When Y5Ge4Se14 [No. 1] is calculated with r2SCAN+rVV10, the E_form is -1.28 eV per atom.
When Ti2TcFe [No. 225] is calculated with DFT (r2SCAN), the E_form is -0.37 eV per atom.